Crystal & Space group & Theory & Volume [Å3/atom] \\
\hline
Li2PbF6 & R3 & PET-MAD-S 1.6 (machine-learned potential) & 12.4 \\